Task: estimate the r²SCAN result for a (0 1 0)-oriented surface of ordered LiCl0.75Br0.25 in No. 12 (7.3 Å thick film) (remark: doubtful: it includes the strain energy of another functional's geometry).
Answer: specific surface energy 0.3 J/m²

Q: What does GGA-PBE give for the (100) surface of PVO4 in I-4 (7.9 Å film)?
A: The specific surface energy is 0.7 J/m².

Q: What does LDA give for a (1 1 0)-oriented surface of HfS2 in No. 122 (7.8 Å thick film) (remark: doubtful: it includes the strain energy of another functional's geometry)?
A: The specific surface energy is -0.1 J/m².

Q: What does MACE-MPA-0+D3(BJ) (machine-learned potential) give for a (1 0 0)-oriented surface of Mg5ZnO6 in No. 12 (19.2 Å thick film)?
A: The specific surface energy is 1.2 J/m².

Q: What does GGA-PBE give for a (1 1 0)-oriented surface of cubic KBH4 in No. 216 (9.5 Å thick film)?
A: The specific surface energy is 0.2 J/m².

Task: estimate the GGA-PBEsol result for a (10-11)-oriented surface of Gd2O2Se in No. 164 (9.0 Å thick film).
Answer: specific surface energy 1.5 J/m²

Task: estimate the EAM (force field) result for a (1 1 0)-oriented surface of Au in No. 229 (4.7 Å thick film).
Answer: specific surface energy 1.2 J/m²
Experiment gives Au (Fm-3m) a mean surface energy of 1.41 J/m² (at melting point, in vacuum, zero creep).

Q: What does WC give for a (0 0 1)-oriented surface of BaAg2SnS4 in No. 23 (12.5 Å thick film) (remark: doubtful: it includes the strain energy of another functional's geometry)?
A: The specific surface energy is 0.3 J/m².

Task: estimate the LDA result for a (0 1 0)-oriented surface of Pt3S2Se4 in No. 12 (16.7 Å thick film) (remark: doubtful: it includes the strain energy of another functional's geometry).
Answer: specific surface energy 1.4 J/m²

Q: What does r²SCAN give for a (1 0 0)-oriented surface of CoNiSi4 in No. 12 (12.3 Å thick film) (remark: doubtful: it includes the strain energy of another functional's geometry)?
A: The specific surface energy is 1.5 J/m².

Task: estimate the PBE+D3 result for a (0 1 0)-oriented surface of BaPSe3 in No. 14 (4.1 Å thick film) (remark: doubtful: it includes the strain energy of another functional's geometry).
Answer: specific surface energy 0.5 J/m²

Q: What does GGA-PBE give for a (11-20)-oriented surface of LiNbO3-type MgSiO3 (4.9 Å thick film)?
A: The specific surface energy is 1.0 J/m².

Task: estimate the GGA-PBEsol result for the (11-20) surface of CuPt-ordered GaAlAs2 in R3m (8.0 Å film).
Answer: specific surface energy 0.7 J/m²

Q: What does GGA-PBEsol give for a (11-20)-oriented surface of wurtzite MgO in No. 186 (6.6 Å thick film)?
A: The specific surface energy is 1.5 J/m².
In the lab, MgO (Fm-3m) shows a mean surface energy of 1 J/m² (298 K, in vacuum).

Task: estimate the PET-MAD-S 1.6 (machine-learned potential) result for a (1 0 0)-oriented surface of ordered Sr0.5Ca0.5TiO3 in No. 121 (10.8 Å thick film).
Answer: specific surface energy 1.1 J/m²

Task: estimate the EAM (force field) result for the (11-20) surface of NiAg in P-6m2 (6.7 Å film).
Answer: specific surface energy 1.2 J/m²